First-principles data

compound & system & theory & remark & result \\
\hline
Cr_Ga substitutional defect at the 180° DW on (21-30) in wz-GaN & array of kinks spaced 2.5 cells apart on an IDB*, wall moves as the kinks move, defect of charge 0, wall area 87 Å²/defect & HSE06 on r²SCAN+rVV10 geometries & not checked against measurements & domain-wall step barrier through the defect, easier direction 0.976 eV; energy barrier for the domain wall to step through the defect in the harder direction 0.992 eV; overall activation energy for the domain wall to cross the defect, easier direction 1.427 eV; overall energy barrier for the domain wall to pass the defect, harder direction 1.430 eV; pristine-wall migration barrier for the same area of wall 1.137 eV \\
Zr in place of Hf at the 180° domain wall on (110) in polar orthorhombic (Pca21) HfO2 & with the tetragonal pattern reversed and the polar layers in register, charge 0, defect at (0, 0, 0) of the non-polar parent's cell, one defect per 73 Å² of wall, wall moving with oxygen crossing the cation plane & LDA on r²SCAN+rVV10 geometries & not checked against measurements; depends on the cell's width & domain-wall step barrier through the defect, easier direction 0.252 eV; energy barrier for the domain wall to step through the defect in the harder direction 0.253 eV; overall activation energy for the domain wall to cross the defect, easier direction 0.274 eV; overall energy barrier for the domain wall to pass the defect, harder direction 0.275 eV; pristine-wall migration barrier for the same area of wall 0.271 eV \\
substitutional Nb_Hf defect at the (100) 180° domain wall of Pca2_1 HfO$_2$ & tetragonal pattern inverted, polar layers in register, defect in charge state +1 at (0, 0, 0) (non-polar parent cell), wall coverage 1 per 51 Å², O-crossing path for wall motion through the cation plane & HSE06 on r²SCAN+rVV10 geometries & not checked against measurements; uncorrected for its images' field, which can attract the wall & domain-wall step barrier through the defect, easier direction 0.151 eV; energy barrier for the domain wall to step through the defect in the harder direction 0.212 eV; overall activation energy for the domain wall to cross the defect, easier direction 0.196 eV; overall energy barrier for the domain wall to pass the defect, harder direction 0.212 eV \\
substitutional La_Hf defect at the (010) 180° domain wall of Pca2_1 HfO$_2$ & tetragonal pattern preserved, polar layers aligned, ε = +1% biaxial ⊥ polar axis, q = -1, site (0, 0, 0) in the non-polar parent cell, 53 Å² of wall per defect, O kept within its cation tetrahedron during wall motion & r²SCAN+rVV10 & not checked against measurements; uncorrected for its images' field, which can attract the wall & domain-wall step barrier through the defect, easier direction 0.226 eV; energy barrier for the domain wall to step through the defect in the harder direction 0.452 eV; overall activation energy for the domain wall to cross the defect, easier direction 0.561 eV; overall energy barrier for the domain wall to pass the defect, harder direction 0.585 eV \\